Calculated properties

Al$_2$SnTe in I-42d, (110) facet by r2SCAN → ionisation energy 4.84 eV
BaMg2 in P63/mmc by r2SCAN+rVV10 → formation energy from the elements -0.10 eV/atom [measured: formation enthalpy = -6.4 kJ/mol (MgZn2 type (C14), 298 K)]